DFT results

Q: What does r²SCAN+rVV10//rev-vdW-DF2 give for N2O* dissociation to N2* + O* on PF3/Rh(111) with 3.0 PF3 species/nm² (slab area 1.01 × 10⁻¹⁴ cm² per cell) (remark: not checked against measurements; the slab's lower magnetic state isn't used)?
A: The reaction energy with each species adsorbed separately is -2.82 eV.

Q: What does r²SCAN+rVV10//rev-vdW-DF2 give for H–N bond cleavage in adsorbed NH on Pt(111), leaving H* and N* (remark: not checked against measurements)?
A: The reaction energy with each species adsorbed separately is 0.29 eV.

Q: What does PBE0-D3(BJ) on r²SCAN+rVV10 geometries give for the reaction Mg-O + HF → Mg-F + H-O of one molecule with one Mg-O bond in CaMgSi2O6 glass (lowest identified by screening such bonds) (remark: the same calculation in r2SCAN+rVV10 missed its lab check on reaction energies; a learned potential made the glass; the search is unsure in glasses with a metal; the attacked bond doesn't fully break)?
A: The reaction energy ΔE referenced to the isolated molecule and the bare glass, negative if favorable is -1.64 eV.

Task: estimate the rev-vdW-DF2 result for ligand dissociation AlH3(N(CH3)3)* → AlH3* + N(CH3)3* on the Al/Ru-terminated (110) facet of RuAl (remark: this method puts whole depositions too far uphill).
Answer: reaction energy with each species adsorbed separately 0.11 eV

Task: estimate the r²SCAN+rVV10//rev-vdW-DF2 result for SiFN(CH3)2* → N(CH3)2* + SiF* on Co/Si-terminated CoSi2(110) (remark: not checked against measurements; the surface itself rearranges).
Answer: reaction energy with each species adsorbed separately -0.84 eV

Task: estimate the r²SCAN+rVV10 result for the reaction Si-O + HBr → Si-Br + H-O of one molecule with one Si-O bond in a-SiO2 with OH:Si = 1:6 (Si36O75H6 cell) (one site picked for a low-lying product, d(Si–O) = 1.61 Å, ∠Si–O–Si = 141°, attacked Si bound to 4 O, leaving O to 2 Si) (remark: this method missed its lab check on reaction energies; the glass is a bond-switching model).
Answer: reaction energy ΔE referenced to the isolated molecule and the bare glass, negative if favorable -0.13 eV

Task: estimate the r²SCAN+rVV10//rev-vdW-DF2 result for SiH4* + Br* → SiH3* + HBr* on ScSi(010) (axes c < a < b) with mixed Sc/Si termination (remark: not checked against measurements).
Answer: reaction energy with each species adsorbed separately 2.54 eV

Task: estimate the optB88-vdW//rev-vdW-DF2 result for SiBr2I2* → SiBr2I* + I* on the Si-terminated Mo5Si3(110) surface (remark: not checked against measurements).
Answer: reaction energy with each species adsorbed separately -0.48 eV

Q: What does optB88-vdW//rev-vdW-DF2 give for dissociation of adsorbed cyclo[C(CH3)(SiI3)CHCHCHCH] into adsorbed MeCp and adsorbed SiI3 on Si-terminated ZrSi2(021), with axes c < a < b (remark: not checked against measurements)?
A: The reaction energy with each species adsorbed separately is -1.26 eV.

Task: estimate the rev-vdW-DF2 result for the reaction Ir(C2H4)2(Cp)* + H* → Ir(C2H4)2* + CpH* on Ir(211) (remark: this method puts whole depositions too far uphill; an adsorbate's ring lies on the surface, and has nearly left its metal).
Answer: reaction energy with each species adsorbed separately -0.52 eV

Q: What does RPBE//r²SCAN+rVV10 give for the etch step *AlF2 + *N + HF(g) + H2O(g) → *AlF2-F + *N-H + H2O(g) (HF splitting its H-F bond over AlF2 and N, with H2O as the proton's relay) on (0001) face of AlN with 0.75 F per topmost Al atom (simulation box with 1.00 nm² in-plane area) (remark: not checked against measurements; other bonds change too; the polar slab has an unscreened field; the product isn't quite the equation's)?
A: The E(separated products) − E(separated reactants) is 0.46 eV, the energy of reaction from infinitely separated reactants to surface-bound products prior to desorption is -1.30 eV and the desorption energy of the gas-phase product is 1.76 eV.

Task: estimate the RPBE//rev-vdW-DF2 result for the surface reaction ZrHCl3* → ZrCl3* + H* on aluminum-terminated D023-ZrAl3(110) (remark: this method puts whole depositions too far uphill).
Answer: reaction energy with each species adsorbed separately 0.48 eV